Calculated properties

amorphous indium gallium zinc oxide with an atomic ratio of In:Ga:Zn = 5:1:3, O atom (bonded to 4 In at 2.10 to 2.42 Å), quenched sample no. 5, free of defects; LAK on r2SCAN geometries (remark: such values missed their lab check; a learned potential made the glass); nuclear quadrupole coupling constant C_Q of ¹⁷O: 0.95 MHz
amorphous SiO2 after drying, with 1.4 free OH/nm² and exposed, strained Si centers, Zr atom (bonded to 3 N and 5 C, and to O of the surface) of intact adsorbed ZrCp(NMe2)3, coverage = 0.69/nm2; r2SCAN ΔSCF on r2SCAN+rVV10 geometries (remark: its lab check passed, but had no case like this; one small patch, and a learned potential made the glass; the surface is metastable, as it has a lower form; partly dissociated, with a bond stretched by over 18%; its calibration, in a metal, may not carry over; at best metastable, as a reacted form is lower; less sure for a transition metal in a compound); BE(Zr 3d5/2) relative to E_vac of the surface prior to adsorption (single-line experimental calibration): 187.53 eV
O-precovered Ru(0001) (0.25 ML, hcp sites, 2×2), F atom (bonded to Ti; one of 2 alike) of intact adsorbed TiF4, coverage = 0.99/nm2; r2SCAN on r2SCAN+rVV10 geometries (remark: a bond of the surface opens); Bader atomic charge q(F) in the electronic ground state: -0.64 e; Bader charge of F with the core hole (hole charge included): 0.01 e; change in adsorbate Bader electron population from the ground state to the core-hole state (overestimates electron transfer): 0.50; spread of the F 1s initial-state shifts across like atoms (highest minus lowest): 0.31 eV
cubic TiN (Fm-3m, No. 225), Be_{Ti} defect, Δμi ≤ 0 and vacancy E_f ≥ 0 as the only bounds on the rich limits, no limits from other compounds; PBEsol on r2SCAN geometries (remark: not checked against measurements); solution energy of Be under Ti-rich conditions, relative to bulk Be: 1.69 eV; solution energy of Be under N-rich conditions, relative to bulk Be: -0.85 eV
a single Fe adatom on bare RuAl(110); r2SCAN+rVV10 (remark: this method missed its lab check on barriers; the program warned about an electronic state; the slab's magnetism may be an artefact); minimum activation energy for surface diffusion by hopping: 0.799 eV
amorphous HfO2 between Ti3AlC(001) electrodes, added N atom (bonded to 1 Al at 1.84 Å, 2 Hf at 2.04 to 2.10 Å and 1 Ti at 2.44 Å; 1.6 Å into the amorphous HfO2 from the electrode's outer plane) at N on O's site (1.6 Å into the amorphous HfO2 from the electrode's outer plane) in a stack; PBEsol ΔSCF on r2SCAN geometries (remark: atoms' shifts narrowly missed their lab check; one small model of the interface; the stack's own moments are left out; the oxide's binding energies are probably too high); N 1s BE (vs. EF, calibrated to one measured line): 396.43 eV
AlF3, F recoil, α-AlF3 lattice, atom bound to 2 Al, 176-atom simulation cell, 0 K, knock-on along [0.7 0.3 -1 0.95], 28° from the nearest bond direction, trajectory line passing 0.8 Å from the F atom 5.0 Å in front; r2SCAN molecular dynamics (remark: not checked against measurements; from the kinematics of one head-on collision with a free atom); E_min of H ions to transfer Ed (any surviving defect): 214 eV; E_min of He ions to transfer Ed (any surviving defect): 71.3 eV; E_min of B ions to transfer Ed (any surviving defect): 44.3 eV; E_min of F ions to transfer Ed (any surviving defect): 41.0 eV; E_min of Ar ions to transfer Ed (any surviving defect): 46.9 eV; E_min of As ions to transfer Ed (any surviving defect): 63.5 eV
InGaZnO4 (R3m) with B on 11.1% of the Zn sites (1.4×10²¹ cm⁻³), crystal with Ga and Zn in separate layers, periodic array of neutral dopants, at the undoped r2SCAN lattice, site symmetry m, no spin-orbit coupling; HSE06 on r2SCAN geometries (remark: this method missed its lab check; another form is close in energy, and other methods may prefer it); calculated carrier-induced bandgap shift at matched electron density (undoped host, uniform neutralising background): -0.130 eV; optical band gap widening (undoped host, same electron concentration, jellium background): 1.257 eV; optical effective mass of the undoped host with the same number of electrons added in a jellium background: 0.443 m_0; bare free-carrier plasmon energy of the impurity-free host with the same number of added electrons in jellium: 2.06 eV